DFT results

## Au₂InPdSn₄ [Pmn2₁], under 0.5 GPa
DFT-PBEsol results
calculated Eg: 0.00 eV

## Co₂Ge₃Sc₃ [Cmcm], +2% biaxial strain in (001), no Poisson relaxation
optB86b-vdW results
calculated Eg: 0.00 eV

## BiSb [P2/c], +1% biaxial strain in (001), no Poisson relaxation
AM05 results
calculated Eg: 0.00 eV

## β-N₄Si₃
PBE0@PBE results
calculated Eg: 6.41 eV
experiment: N4Si3 (amorphous): band gap 5.0 eV (stoichiometric)

## ClMn₂Sb [P6̄m2]
PBE+rVV10L results
calculated Eg: 0.47 eV

## Ga₃In₅S₃Se₅ [Pm], biaxial ε∥ = +3%, (001) plane
HSE06@PBE results
calculated Eg: 0.76 eV

## AlMgO₄Sc [R3m]
PBE0 results
calculated Eg: 6.61 eV

## AlGaIn₂O₆ [P6̄m2]
PBEsol+D3(BJ) results
calculated Eg: 1.83 eV